crystal  space group  case  theory  result  measured
tetragonal Al$_{2}$SbP  #115  -  r²SCAN  density 3.48 g/cm³; energy above competing phases 77 meV/atom; cohesive energy 3.71 eV/atom  -
Ti3Rh2Cd3  P4/mmm  -  r²SCAN  density 8.23 g/cm³; energy above competing phases 29 meV/atom; cohesive energy 3.93 eV/atom; states at Fermi level 0.44 per eV per atom  -
hexagonal Gd$_{6}$FeSb$_{2}$ (gadolinium iron antimonide)  #189  -  r²SCAN  density 8.15 g/cm³; energy above competing phases -11 meV/atom; cohesive energy 4.45 eV/atom; states at Fermi level 0.69 per eV per atom  -
cubic Rh$_{2}$ZnSi (rhodium zinc silicide)  #225  -  r²SCAN  density 9.71 g/cm³; energy above competing phases 38 meV/atom; cohesive energy 4.95 eV/atom; states at Fermi level 0.32 per eV per atom  -
Y2BiO2  I4/mmm  -  PBEsol  density 7.08 g/cm³; energy above competing phases -80 meV/atom; states at Fermi level 0.12 per eV per atom  -
LaIrSiN  P4/nmm  -  r²SCAN  density 9.35 g/cm³; energy above competing phases -86 meV/atom; cohesive energy 6.54 eV/atom; states at Fermi level 0.26 per eV per atom  -
GaGeSb  P-3m1  -  r2SCAN+rVV10  density 5.49 g/cm³; energy above competing phases 83 meV/atom; cohesive energy 3.35 eV/atom; states at Fermi level 0.05 per eV per atom  -
orthorhombic Sr$_{4}$SnO$_{6}$ (strontium tin oxide)  #64  -  r²SCAN  density 5.35 g/cm³; energy above competing phases 41 meV/atom; cohesive energy 5.22 eV/atom  -
orthorhombic Ca$_{3}$Ga$_{3}$Si$_{2}$ (calcium gallium silicide)  #63  -  r²SCAN  density 3.68 g/cm³; energy above competing phases 106 meV/atom; cohesive energy 3.49 eV/atom; states at Fermi level 0.38 per eV per atom  -
rhombohedral ThHfZr$_{2}$C$_{4}$ (thorium hafnium zirconium carbide)  #160  -  r²SCAN  density 9.30 g/cm³; energy above competing phases 109 meV/atom; cohesive energy 7.53 eV/atom; states at Fermi level 0.18 per eV per atom  -
Ni  -  -  r²SCAN  density 9.26 g/cm³; cohesive energy 4.65 eV/atom; states at Fermi level 1.179 per eV per atom  density 8.9 g/cm³ (fibre), cohesive energy 429 kJ/mol (heat of atomisation)
NbSi31  Cm  -  r²SCAN  density 2.45 g/cm³; energy above competing phases 158 meV/atom; cohesive energy 4.62 eV/atom  -
cubic Hg$_{27}$S$_{26}$Cl  #216  -  HSE06  density 7.35 g/cm³; energy above competing phases 9 meV/atom  -
monoclinic CdGa$_{6}$Te$_{10}$ (cadmium gallium telluride)  #5  -  r2SCAN+rVV10  density 5.60 g/cm³; energy above competing phases 5 meV/atom; cohesive energy 3.02 eV/atom  -
D1a Ni$_{4}$W  -  -  r²SCAN  density 12.24 g/cm³; energy above competing phases -7 meV/atom; cohesive energy 5.38 eV/atom; states at Fermi level 0.87 per eV per atom  -
orthorhombic Ra$_{2}$Sc$_{2}$O$_{5}$ (radium scandium oxide)  #55  -  r²SCAN  density 6.98 g/cm³; energy above competing phases 22 meV/atom; cohesive energy 6.12 eV/atom  -
monoclinic intermetallic Fe$_{2}$Co$_{13}$  #12  -  r²SCAN  density 8.88 g/cm³; energy above competing phases 53 meV/atom; cohesive energy 4.72 eV/atom; states at Fermi level 0.67 per eV per atom  -
triclinic Cd$_{4}$Ag$_{7}$NaSi$_{4}$Te$_{8}$Se$_{8}$  #1  -  r2SCAN+rVV10  density 5.54 g/cm³; energy above competing phases 69 meV/atom; cohesive energy 3.14 eV/atom  -
Ga16Ge32Sb16Cl  P2  no spin  r2SCAN+rVV10  density 5.39 g/cm³; cohesive energy 3.42 eV/atom; states at Fermi level 0.103 per eV per atom  -
monoclinic RuZnLaSrO$_{6}$  #7  -  r²SCAN  density 6.56 g/cm³; energy above competing phases -12 meV/atom; cohesive energy 5.44 eV/atom  -
ScSbTe3  R3m  -  r2SCAN+rVV10  density 5.83 g/cm³; energy above competing phases 17 meV/atom; cohesive energy 3.65 eV/atom  -
monoclinic C$_{4}$S$_{2}$F$_{12}$  #14  -  r2SCAN+rVV10  density 2.57 g/cm³; energy above competing phases 297 meV/atom; cohesive energy 4.05 eV/atom  -
monoclinic Ba$_{8}$CoNb$_{7}$O$_{28}$ (barium cobalt niobium oxide)  #8  -  r²SCAN  density 4.24 g/cm³; energy above competing phases 134 meV/atom; cohesive energy 6.20 eV/atom  -
monoclinic Ba$_{2}$Zr$_{3}$S$_{8}$ (barium zirconium sulfide)  #12  -  r2SCAN+rVV10  density 3.76 g/cm³; energy above competing phases 52 meV/atom; cohesive energy 5.62 eV/atom  -
orthorhombic ScZr$_{2}$N$_{2}$ (scandium zirconium nitride)  #71  -  r²SCAN  density 5.85 g/cm³; energy above competing phases 105 meV/atom; cohesive energy 6.59 eV/atom; states at Fermi level 0.58 per eV per atom  -
tetragonal intermetallic Ru$_{2}$Pt  #139  -  r²SCAN  density 15.58 g/cm³; energy above competing phases 9 meV/atom; cohesive energy 6.11 eV/atom; states at Fermi level 0.81 per eV per atom  -
tetragonal intermetallic Sc$_{2}$TiPt$_{3}$  #123  -  r²SCAN  density 11.66 g/cm³; energy above competing phases 77 meV/atom; cohesive energy 6.11 eV/atom; states at Fermi level 0.73 per eV per atom  -
tetragonal In$_{16}$Cd$_{7}$ReGe$_{8}$As$_{32}$  #121  -  r2SCAN+rVV10  density 5.68 g/cm³; energy above competing phases 55 meV/atom; cohesive energy 3.16 eV/atom; states at Fermi level 0.11 per eV per atom  -
tetragonal Cs$_{2}$MgCl$_{4}$ (cesium magnesium chloride)  #139  nonmagnetic calculation  r²SCAN  density 3.25 g/cm³; cohesive energy 3.46 eV/atom  -
tetragonal LaNiRuGe$_{2}$ (lanthanum nickel ruthenium germanide)  #129  -  r²SCAN  density 8.13 g/cm³; energy above competing phases 12 meV/atom; cohesive energy 5.24 eV/atom; states at Fermi level 0.63 per eV per atom  -
rhombohedral NaVO$_{2}$ (sodium vanadium oxide)  #166  -  r2SCAN+U  density 4.21 g/cm³; energy above competing phases -51 meV/atom  -
orthorhombic SnLi$_{2}$TeO$_{6}$  #34  -  r²SCAN  density 5.41 g/cm³; energy above competing phases -10 meV/atom; cohesive energy 4.32 eV/atom  -